Calculated properties

* clean Si(111)-2×2 with adatoms, reaction Si2H6(g) → SiH3* + SiH3* (dissociative adsorption; SiH3 goes to the Si adatom and SiH3 to the Si rest atom) at an adatom and the nearest rest atom (bare Si and bare Si), 1.54 nm² cell: r²SCAN+rVV10 Si-Si distance at the transition state (a bond that the reaction forms, shorter of two) 2.86 Å, Si-Si distance at the transition state (a bond that the reaction forms, longer of two) 2.86 Å, d(Si–Si) at the TS (bond cleaved) 2.49 Å, lower bound on ν‡ (imaginary mode, absolute value) 185 1/cm